Simulation summary

Calculations on the reaction WCl5 → WCl4* + Cl* (dissociative adsorption) on clean TiN(100) (surface supercell of 1.16 nm²) with r2SCAN+rVV10 yield a ZPE correction to the reaction energy, separated reactants → product of 0.03 eV.

Calculations on the etch step (*O)SiF3 + HCl(g) + NH3(g) → *OH + NH3(g) + SiClF3(g) (HCl breaking the last Si-O back bond, with NH3 as the proton's relay; once the site has reacted with 2 HF) on α-cristobalite SiO$_{2}$(101) surface with 4.9 single silanols/nm² (in-plane cell area of 1.63 nm²) with r2SCAN+rVV10 yield a ZPE correction to the reaction energy (separated reactants → separated products) of 0.10 eV.

Calculations on the reaction Cl* + H* → HCl(g) (recombinative desorption) at neighbouring atoms of two dimers in one row (Si-Cl and Si-H) on otherwise clean Si(001)-2×1 with one Sb atom at the nearest like top-layer site not bonded to the site (surface supercell of 2.36 nm²) with r2SCAN+rVV10 yield a ZPE contribution to the reaction energy, taken to the separated products of -0.09 eV.

Calculations on the reaction Cl(g) + H* → HCl(g) (abstraction by a radical) at a surface Ge atom on H-covered Ge(110) (1.36 nm² cell) with r2SCAN+rVV10 yield a ZPE correction to the reaction energy, separated reactants → separated products of -0.02 eV.

With r2SCAN+rVV10, we obtain for the reaction Hf-N + HCl → Hf-Cl + H-N of one molecule with one Hf-N bond in amorphous-phase Hf$_{2}$Si$_{2}$O$_{5}$N$_{2}$ (at one 2.17 Å bond picked as typical, with the attacked Hf bonded to 3 N and 5 O, and the leaving N to 1 Si and 3 Hf at angles of 90°, 109° and 125° to the bond) (remark: a learned potential made the glass; other bonds change too; the molecule falls apart with no barrier; the attacked bond doesn't fully break) a change in zero-point energy on reaction (from the free molecule and the empty glass) of 0.17 eV.

With r2SCAN+rVV10, we obtain for the reaction H2O(g) → OH* + H* (dissociative adsorption; OH goes to the Ga atom and H to the N atom) at two top atoms that face each other across a trough (bare Ga and bare N) on GaN(10$\bar{1}$0) clean surface (surface supercell of 1.32 nm²) a ZPE correction to the reaction energy, separated reactants → product of 0.09 eV.

With r2SCAN+rVV10, we obtain for the etch step *TaF + *F → TaF2(g) (the Ta is an adatom, and takes F from the terrace) on (110) surface of tantalum carrying 0.8 F per nm² on the terrace (cell area 1.23 nm²) (remark: the open-shell product is less sure) a ΔE$_{ZPE}$ for the reaction to the separated products of -0.04 eV.

Calculations on the etch step (*Si)2SiI2 + I(g) → (*Si)SiI3 + *Si• (I• breaking the Si-Si back bond; once the site has reacted with 1 HI) on Si(111):H with one H per top Si (cell area 1.15 nm²) with r2SCAN+rVV10 (remark: the path was followed in a higher electronic state; without the halogen atom's spin-orbit coupling) yield a ZPE correction to the reaction energy (separated reactants → product) of 0.00 eV.